Simulation summary

Task: estimate the r²SCAN result for an O atom (bonded to 3 Ga; 3.75 Å from the defect) at interstitial H (charge +1; as a hydroxyl; nearest metals Ga at 2.3 Å, Ga at 2.3 Å, Ga at 2.5 Å, Ga at 3.3 Å and Ga at 3.3 Å) in amorphous GaZnO_x (Ga/Zn = 5/1) (remark: not checked against measurements; a learned potential made the glass; without the cell's charged background, about 0.2 eV higher per unit of positive charge; with the core hole its sign may differ).
Answer: O 1s XPS binding energy shift (initial-state approximation) referenced to the mean of all O sites in the defect-free film -0.25 eV and defect-induced initial-state shift in the O 1s binding energy of the same atom 0.27 eV

Q: What does r²SCAN give for an O atom (neighbours In at 2.16 Å (which has 6 O), In at 2.17 Å (6 O), In at 2.19 Å (5 O), In at 2.20 Å (5 O); 2.98 Å from the defect) at an O vacancy (charge +2; the missing O was bonded to 2 In and 2 Zn; nearest metals In at 2.3 Å, In at 2.6 Å, Zn at 2.7 Å, Zn at 3.0 Å and Zn at 3.1 Å) in amorphous InGaZnO_x (In/Ga/Zn molar ratio 2/1/3) (remark: not checked against measurements; a learned potential made the glass; without the cell's charged background, about 0.2 eV higher per unit of positive charge; with the core hole its sign may differ)?
A: The O 1s XPS binding energy shift (initial-state approximation) referenced to the mean of all O sites in the defect-free film is 0.75 eV and the defect-induced initial-state shift in the O 1s binding energy of the same atom is 0.59 eV.

Task: estimate the r²SCAN result for an O atom (bonded to 1 In and 2 Ga; 3.58 Å from the defect) at an O vacancy holding one H (charge +1; as H on metal; the missing O was bonded to 1 In, 1 Ga and 1 Zn; nearest metals Zn at 2.0 Å, Ga at 2.0 Å, In at 2.9 Å, Ga at 3.1 Å and Ga at 3.2 Å) in amorphous In-Ga-Zn oxide (In:Ga:Zn = 1:2:1) (remark: not checked against measurements; a learned potential made the glass; without the cell's charged background, about 0.2 eV higher per unit of positive charge; with the core hole its sign may differ).
Answer: O 1s XPS binding energy shift (initial-state approximation) referenced to the mean of all O sites in the defect-free film 0.28 eV and defect-induced initial-state shift in the O 1s binding energy of the same atom 0.00 eV

Task: estimate the r²SCAN result for an O atom (bonded to 3 Ga; 3.39 Å from the defect) at interstitial H (charge -1; as a hydroxyl; nearest metals Ga at 2.4 Å, Ga at 2.6 Å, Ga at 2.8 Å, Ga at 2.8 Å and Ga at 2.9 Å) in amorphous Ga2O3 (a-Ga2O3) (remark: not checked against measurements; a learned potential made the glass; metals trap two of the electrons; without the cell's charged background, about 0.2 eV higher per unit of positive charge; with the core hole its sign may differ).
Answer: O 1s XPS binding energy shift (initial-state approximation) referenced to the mean of all O sites in the defect-free film 0.02 eV and defect-induced initial-state shift in the O 1s binding energy of the same atom -0.01 eV

Q: What does r²SCAN give for an O atom (bonded to 2 Ga and 1 Zn; 3.36 Å from the defect) at interstitial H (charge +1; as a hydroxyl; nearest metals Zn at 2.4 Å, Ga at 2.5 Å, Zn at 2.5 Å, In at 2.9 Å and In at 3.1 Å) in amorphous InGaZnO_x (In/Ga/Zn molar ratio 3/2/1) (remark: not checked against measurements; a learned potential made the glass; without the cell's charged background, about 0.2 eV higher per unit of positive charge; with the core hole its sign may differ)?
A: The O 1s XPS binding energy shift (initial-state approximation) referenced to the mean of all O sites in the defect-free film is 0.40 eV and the defect-induced initial-state shift in the O 1s binding energy of the same atom is -0.06 eV.

Task: estimate the r²SCAN result for an O atom (bonded to 3 Ga; 2.46 Å from the defect) at an O vacancy (charge 0; the missing O was bonded to 2 Ga and 1 Zn; nearest metals Zn at 1.5 Å, Ga at 1.6 Å, Ga at 1.8 Å, Ga at 3.1 Å and Ga at 3.3 Å) in amorphous GaZnO_x (Ga/Zn = 2/1) (remark: not checked against measurements; a learned potential made the glass; with the core hole its sign may differ).
Answer: O 1s XPS binding energy shift (initial-state approximation) referenced to the mean of all O sites in the defect-free film -0.33 eV and defect-induced initial-state shift in the O 1s binding energy of the same atom 0.07 eV

Q: What does r²SCAN give for an O atom (bonded to 2 In and 1 Ga; 3.04 Å from the defect) at two interstitial H from a split H2 (charge 0; as one H on metal and a hydroxyl; the metals nearest to either H are In at 1.8 Å, Ga at 2.3 Å, In at 2.7 Å, In at 2.7 Å and In at 2.8 Å) in amorphous InGaO_x (In/Ga = 1/1) (remark: not checked against measurements; a learned potential made the glass; with the core hole its sign may differ)?
A: The O 1s XPS binding energy shift (initial-state approximation) referenced to the mean of all O sites in the defect-free film is -0.08 eV and the defect-induced initial-state shift in the O 1s binding energy of the same atom is -0.24 eV.

Task: estimate the r²SCAN result for an O atom (bonded to 2 Ga and 1 Zn; 2.94 Å from the defect) at an O vacancy (charge +2; the missing O was bonded to 2 Ga and 1 Zn; nearest metals Zn at 2.5 Å, Ga at 2.9 Å, Ga at 2.9 Å, Zn at 2.9 Å and Ga at 3.1 Å) in amorphous GaZnO_x (Ga/Zn = 1/1) (remark: not checked against measurements; a learned potential made the glass; includes a lasting rearrangement of the glass; without the cell's charged background, about 0.2 eV higher per unit of positive charge; with the core hole its sign may differ).
Answer: O 1s XPS binding energy shift (initial-state approximation) referenced to the mean of all O sites in the defect-free film 0.19 eV and defect-induced initial-state shift in the O 1s binding energy of the same atom 0.27 eV

Q: What does r²SCAN give for an O atom (bonded to 2 In and 2 Zn; 2.95 Å from the defect) at an O vacancy (charge +2; the missing O was bonded to 2 In and 1 Zn; nearest metals Zn at 2.3 Å, In at 2.3 Å, In at 2.5 Å, Zn at 3.0 Å and Zn at 3.1 Å) in amorphous InZnO_x (In/Zn = 5/1) (remark: not checked against measurements; a learned potential made the glass; without the cell's charged background, about 0.2 eV higher per unit of positive charge; with the core hole its sign may differ)?
A: The O 1s XPS binding energy shift (initial-state approximation) referenced to the mean of all O sites in the defect-free film is 0.04 eV and the defect-induced initial-state shift in the O 1s binding energy of the same atom is 0.17 eV.

Task: estimate the r²SCAN result for an O atom (bonded to 3 Ga; 2.86 Å from the defect) at an O vacancy holding one H (charge -1; as H on metal; the missing O was bonded to 1 In and 2 Ga; nearest metals Ga at 1.8 Å, Ga at 2.0 Å, In at 2.5 Å, Zn at 3.3 Å and Ga at 3.4 Å) in amorphous In-Ga-Zn oxide (In:Ga:Zn = 1:4:1) (remark: not checked against measurements; a learned potential made the glass; it may ionize in a larger cell; metals trap two of the electrons, and in HSE06 such forms are almost never as stable as charge +1; without the cell's charged background, about 0.2 eV higher per unit of positive charge; with the core hole its sign may differ).
Answer: O 1s XPS binding energy shift (initial-state approximation) referenced to the mean of all O sites in the defect-free film -0.08 eV and defect-induced initial-state shift in the O 1s binding energy of the same atom 0.12 eV

Q: What does r²SCAN give for an O atom (bonded to 3 In and 1 Ga; 2.42 Å from the defect) at an O vacancy holding two H (charge 0; as two H on metals; the missing O was bonded to 1 In and 2 Zn; nearest metals Zn at 2.0 Å, In at 2.0 Å, Zn at 2.3 Å, In at 3.2 Å and Ga at 3.5 Å) in amorphous In-Ga-Zn oxide (In:Ga:Zn = 3:1:2) (remark: not checked against measurements; a learned potential made the glass; with the core hole its sign may differ)?
A: The O 1s XPS binding energy shift (initial-state approximation) referenced to the mean of all O sites in the defect-free film is 0.69 eV and the defect-induced initial-state shift in the O 1s binding energy of the same atom is -0.11 eV.

Task: estimate the r²SCAN result for an O atom (bonded to 1 In and 2 Ga; 3.84 Å from the defect) at interstitial H (charge -1; as a hydroxyl; nearest metals Ga at 2.4 Å, Ga at 2.7 Å, In at 2.7 Å, Ga at 2.8 Å and In at 3.2 Å) in amorphous InGaO_x (In/Ga = 1/5) (remark: not checked against measurements; a learned potential made the glass; it may ionize in a larger cell; metals trap two of the electrons, and in HSE06 such forms are almost never as stable as charge +1; without the cell's charged background, about 0.2 eV higher per unit of positive charge; with the core hole its sign may differ).
Answer: O 1s XPS binding energy shift (initial-state approximation) referenced to the mean of all O sites in the defect-free film -0.32 eV and defect-induced initial-state shift in the O 1s binding energy of the same atom 0.04 eV

Task: estimate the r²SCAN result for an O atom (bonded to 2 In, 1 Ga and 1 Zn; 3.91 Å from the defect) at an O vacancy with one H 2.4 Å away (charge -1; as H on metal; the missing O was bonded to 1 In, 1 Ga and 2 Zn; the metals nearest to the vacant site are Zn at 1.5 Å, Zn at 1.6 Å, In at 2.0 Å, Ga at 3.0 Å and Ga at 3.6 Å) in amorphous InGaZnO_x (In/Ga/Zn molar ratio 1/1/2) (remark: not checked against measurements; a learned potential made the glass; it may ionize in a larger cell; metals trap two of the electrons, and in HSE06 such forms are almost never as stable as charge +1; includes a lasting rearrangement of the glass; without the cell's charged background, about 0.2 eV higher per unit of positive charge; with the core hole its sign may differ).
Answer: O 1s XPS binding energy shift (initial-state approximation) referenced to the mean of all O sites in the defect-free film 0.19 eV and defect-induced initial-state shift in the O 1s binding energy of the same atom -0.01 eV

Q: What does r²SCAN give for an O atom (bonded to 1 Ga and 2 Zn; 3.93 Å from the defect) at an O vacancy holding one H (charge -1; as H on metal; the missing O was bonded to 1 Ga and 3 Zn; nearest metals Ga at 1.8 Å, Zn at 2.1 Å, Zn at 2.2 Å, Zn at 2.8 Å and Zn at 3.2 Å) in amorphous GaZnO_x (Ga/Zn = 1/2) (remark: not checked against measurements; a learned potential made the glass; metals trap two of the electrons, and in HSE06 such forms are almost never as stable as charge +1; without the cell's charged background, about 0.2 eV higher per unit of positive charge; with the core hole its sign may differ)?
A: The O 1s XPS binding energy shift (initial-state approximation) referenced to the mean of all O sites in the defect-free film is -0.34 eV and the defect-induced initial-state shift in the O 1s binding energy of the same atom is 0.16 eV.

Task: estimate the r²SCAN result for an O atom (bonded to 1 In and 2 Ga; 3.62 Å from the defect) at an O vacancy (charge +2; the missing O was bonded to 1 In, 1 Ga and 1 Zn; nearest metals In at 2.1 Å, Ga at 2.1 Å, Zn at 2.4 Å, In at 3.2 Å and Ga at 3.3 Å) in amorphous InGaZnO_x (In/Ga/Zn molar ratio 3/1/1) (remark: not checked against measurements; a learned potential made the glass; without the cell's charged background, about 0.2 eV higher per unit of positive charge; with the core hole its sign may differ).
Answer: O 1s XPS binding energy shift (initial-state approximation) referenced to the mean of all O sites in the defect-free film 0.41 eV and defect-induced initial-state shift in the O 1s binding energy of the same atom 0.15 eV

Q: What does r²SCAN give for an O atom (bonded to 4 Zn; 2.63 Å from the defect) at interstitial H (charge -1; as H on metal; nearest metals Zn at 1.7 Å, Zn at 1.9 Å, In at 2.3 Å, Zn at 2.5 Å and Zn at 3.1 Å) in amorphous InGaZnO_x (In/Ga/Zn molar ratio 5/1/6) (remark: not checked against measurements; a learned potential made the glass; usually not the lowest form at this charge; includes a lasting rearrangement of the glass; without the cell's charged background, about 0.2 eV higher per unit of positive charge; with the core hole its sign may differ)?
A: The O 1s XPS binding energy shift (initial-state approximation) referenced to the mean of all O sites in the defect-free film is -0.29 eV and the defect-induced initial-state shift in the O 1s binding energy of the same atom is -0.16 eV.